First-principles data

| compound | symmetry | functional | remark | result |
|---|---|---|---|---|
| Cs3Nb2S11 | C2/c | hybrid DFT (HSE06) | doubtful: the differences between the cells may be largely numerical noise or rounding | electron effective mass m* 4.49 m_e |
| NbRhAuZn | I-4m2 | PET-OMat-S (machine-learned potential) | - | C44 49.15 GPa; Poisson's ratio (Voigt–Reuss–Hill average) 0.378 |